| formula | space group | theory | remark | energy of mixing from ZrS3 and ZrTe3 in the P21/m structure [meV/atom] |
|---|---|---|---|---|
| Zr2Te5S | Pm | rMS-RPBEl | doubtful: it includes the strain energy of another functional's geometry | 22.10 |